Computed values

| Compound | Space group | System | Theory | Remark | Result | observed |
|---|---|---|---|---|---|---|
| TaMo3S6Te2 | Cm | - | rVV10 | - | volume 20.9 Å³/atom | - |
| La2 O5 Sn1 | Pbam, #55 | - | GGA-PBEsol | - | volume 13.4 Å³/atom | - |
| Cu8 Ga1 Y3 | Cm, #8 | Sc_Y center (next to 12 Cu, 1 Ga and 3 Y), 1/9 substitution | PET-OMat-S (machine-learned potential) | - | substitution energy 0.05 eV | - |
| Sn1 Ta8 (100) surface | I4/mmm, #139 | t_film = 4.9 Å | r²SCAN+SOC | doubtful: it includes the strain energy of another functional's geometry | surface energy 3.11 J/m2 | - |
| Ag2 C1 O3 | P2_1/m, #11 | - | r²SCANh | - | calculated widest gap near the Fermi level 1.621 eV; calculated gap between filled and empty levels 1.621 eV | band gap = 2.5 eV (monoclinic) |
| SrAg4 | I4/mmm | (100) surface, 6.4 Å film | PET-OMAD-S (machine-learned potential) | - | surface energy 0.79 J/m2 | - |
| MgLa2P2 | - | (100) film, about 12 Å thick (on the ordered crystal's own axes), with Y for the outermost La | HSE | - | calculated band gap 0.00 eV | - |
| Hf1 N6 Ta2 Zr3 | Cm, #8 | Cl_N center (next to 2 Hf, 2 Ta and 2 Zr), 1/18 substitution | r²SCAN+rVV10 | doubtful: it includes the strain energy of another functional's geometry | substitution energy 4.88 eV | - |
| Fe3 La1 Ta2 (101) surface | P4/mmm, #123 | t_film = 11.6 Å | GGA-PBEsol | - | density of states within about 0.2 eV of the Fermi level 1.016 states/eV per atom | - |
| N1 Sb2 Sr4 (100) surface | I4/mmm, #139 | t_film = 12.6 Å | HSE | - | work function 3.61 eV | - |
| In1 S1 Sb1 Te2 | Pm, #6 | - | rVV10 | - | bulk modulus 34 GPa | - |
| N1 Ti3 Zn3 | Fd-3m, #227 | Mg_Zn center (6-fold site), 1/12 substitution | HSE | - | substitution energy 0.90 eV | - |
| Bi2 Mn1 Se4 | I4_1/amd, #141 | Se_Bi⁰ center, simulation box of 28 atoms | RS-DDH | doubtful | net spin moment of the cell 1 μB | - |
| Al3 Co1 Ru2 (101) surface | P4/mmm, #123 | t_film = 13.9 Å | mTASK | doubtful: the cells may be in different spin or electronic states, so their differences needn't come from the stated change | density of states within about 0.2 eV of the Fermi level 0.647 states/eV per atom | - |
| Mn2FePtPd8 | Cm | - | r²SCAN+rVV10 | - | density of states within about 0.4 eV of the Fermi level 0.676 states/eV per atom; spin polarisation near the Fermi level -23.04 %; largest spin moment on one atom 4.221 μB | - |
| Nb2SC MAX phase | - | Te_S center, 1/8 substitution | r²SCAN | - | lattice constant a 3.343 Å; lattice constant c 11.68 Å; mean distance from the doped site to its 6 nearest neighbours 2.778 Å; change in volume per atom 2.433 % | - |
| Cu1 Ga1 Rh1 Ta1 | F-43m, #216 | - | HSE | - | calculated band gap 0.41 eV | - |
| Fe4 Ni1 Pd2 Pt2 | - | (100)-oriented film, ca. 11 Å thick, in the ordered crystal's own setting, outermost Pd sites occupied by Co | r²SCAN | - | density of states within about 0.2 eV of the Fermi level 0.696 states/eV per atom; spin polarisation near the Fermi level -49.89 %; largest spin moment on one atom 3.153 μB | - |
| Li2 O4 Rb2 Th1 | C2/m, #12 | N_O center (4-fold site), 1/16 substitution | SevenNet-l3i5 (machine-learned potential) | - | substitution energy 5.09 eV | - |
| Pt1 S2 Se4 Sn2 | P3m1, #156 | - | HISS | - | calculated widest gap near the Fermi level 0.998 eV; calculated gap between filled and empty levels 0.998 eV | - |
| Ir4Bi4TeS3 | R3 | - | HSE | - | energy of mixing from IrBiTe and IrBiS in the P213 structure 49.03 meV/atom | - |
| As1 In5 P2 Sb2 | Imm2, #44 | - | GGA-PBEsol | - | elastic Debye temperature 234.2 K | - |
| Ge1 Si1 Zr4 (101) surface | P4/mcc, #124 | t_film = 8.3 Å | HSE | - | calculated band gap 0.00 eV | - |
| Ge3 I5 La6 | P-1, #2 | Cl_I center (site 2 of 3), 1/10 substitution | r²SCAN+D3(BJ)-ATM | - | density of states within about 0.4 eV of the Fermi level 0.247 states/eV per atom | - |